DFT results

r2SCAN+rVV10 predicts that Li2BeGeO4 [C2221] has a density of 3.48 g/cm^3, a signed distance to the hull of all other phases (positive above) of 16 meV per atom and a cohesive energy (E_coh) of 5.21 eV/atom.
r2SCAN+U predicts that Fe4Pt3O12 [P63/mmc] has a density of 7.70 g/cm^3 and a signed distance to the hull of all other phases (positive above) of 142 meV per atom.